{"formula": "Mn4Ti3Ge5O20", "sg": "P-1", "xc": "r2SCAN+U", "density ρ [g/cc]": 4.55, "formation energy ΔEcp relative to the most competing phases [meV per atom]": 27}